{"compound": "Hg2Zn3Se5", "space_group": "Imm2", "system": "(100) surface, 6.2 Å film", "method": "hybrid DFT (HSE06)", "average nearest-neighbor distance ⟨dNN⟩ [Å]": 2.465, "film thickness t from the outermost nuclear positions [Å]": 4.617, "closest atom–atom distance [Å]": 2.399}
{"compound": "V4AuAlB2", "space_group": "Amm2, orthorhombic", "method": "DFT (r2SCAN)", "volume [Å³ per atom]": 12.6}
{"compound": "Y3Ru2Au", "space_group": "P4/mmm", "method": "DFT-PBEsol", "theoretical E_gap [eV]": 0.00}
{"compound": "ThCuAsO", "space_group": "P4/nmm, tetragonal", "system": "Y_Th, 1/8 substitution", "method": "hybrid DFT (HSE06)", "DOS near EF (about ±0.4 eV) [states/eV per atom]": 0.075}
{"compound": "Ru3IrCu2Al6", "space_group": "P4mm, tetragonal", "system": "neutral V_Al (site 5 of 6), relative to the pure elements, supercell of 48 atoms", "method": "PET-MAD-S 1.6 (machine-learned potential)", "E_form [eV]": 1.19}
{"compound": "TlHgCl3", "space_group": "Pnma", "method": "MS1", "remark": "doubtful: it includes the strain energy of another functional's geometry", "heat of formation [eV atom⁻¹]": -0.76}
{"compound": "CsH6AsC2Se2", "space_group": "C2/c, monoclinic", "system": "neutral V_As, relative to the pure elements, supercell of 48 atoms", "method": "MS1", "remark": "doubtful: it includes the strain energy of another functional's geometry", "E_form [eV]": 1.67}
{"compound": "MgSc2In", "space_group": "C2/m", "method": "hybrid DFT (HSE06)", "B0 [GPa]": 63}
{"compound": "antiperovskite Sr3NBi", "system": "P_N, 1/7 substitution", "method": "DFT (r2SCAN)", "substitution energy E_sub [eV]": -0.01}
{"compound": "LaScIn", "space_group": "P4/nmm, tetragonal", "system": "Sn_In, 1/8 substitution", "method": "DFT (r2SCAN)", "cell parameter a [Å]": 4.722, "unit cell dimension c [Å]": 8.070, "mean dopant–neighbour distance over the 9 closest atoms [Å]": 3.252, "relative change in mean atomic volume [%]": -0.506}
{"compound": "low cristobalite (SiO2)", "system": "Nb_Si, dopant: Nb, 25%", "method": "PBEsol+DMFT", "largest long-lived d-shell local moment in the paramagnetic state [μB]": 0.862, "largest instantaneous d-shell magnetic moment [μB]": 1.489}
{"compound": "ordered GaAs0.8Sb0.2", "space_group": "I-4m2, tetragonal", "system": "neutral Cu_i, relative to the pure elements, supercell of 30 atoms", "method": "BEEF-vdW", "remark": "doubtful: it includes the strain energy of another functional's geometry", "E_form [eV]": 1.92}
{"compound": "Co3Ni3In2", "space_group": "Fmmm, orthorhombic", "method": "MS0", "remark": "doubtful: it includes the strain energy of another functional's geometry", "ΔE_mix vs. Pm-3m Ni3In and Pm-3m Co3In [meV atom⁻¹]": 22.25}
{"compound": "zinc-blende InP", "space_group": "F-43m", "system": "(110) surface, 6.2 Å film", "method": "HSE12s", "remark": "doubtful: it includes the strain energy of another functional's geometry", "γ_surf [J/m²]": 0.75, "experimental value": "surface energy = 0.86 J/m² (single crystal, (110) face, indentation bend fracture)"}
{"compound": "ScHfIr2 (110) surface", "space_group": "P4/mmm, tetragonal", "system": "8.8 Å thick film", "method": "hybrid DFT (HSE06)", "workfunction [eV]": 4.31}
{"compound": "NbPt3Al2 (101) surface", "space_group": "P4/mmm, tetragonal", "system": "8.2 Å thick film", "method": "DFT (r2SCAN)", "workfunction [eV]": 4.48}